Computed values

the fourth intermediate in the aqueous cleavage of the Si-O bond of Si(NH2)2(OH)-OSiH3 (a cluster model of silicon oxynitride) by HF with H3PO4 (3 further explicit waters, etchant at 1 mol/L, its parts already together, associative path; at this point: adduct) was studied in ωB97M-V/SMD//B3LYP-D4, where its Si-O Wiberg bond order (bond to the leaving group) equals 0.51, its intrinsic atomic orbital charge on the central Si equals 1.83 e, its intrinsic atomic orbital charge on the leaving O equals -0.99 e and its Si-F Wiberg bond order (new bond) equals 0.49.
the fourth transition state in the aqueous cleavage of the Si-O bond of SiF3-OSi(OH)3 (a cluster model of SiO2) by water (6 further explicit waters, in pure water, associative path; at this point: Si-O breaks) was studied in ωB97M-V/SMD//B3LYP-D4 (remark: the vibrations don't confirm a saddle), where its Si-O Wiberg bond order (bond to the leaving group) equals 0.12, its intrinsic atomic orbital charge on the central Si equals 2.09 e and its intrinsic atomic orbital charge on the leaving O equals -0.91 e.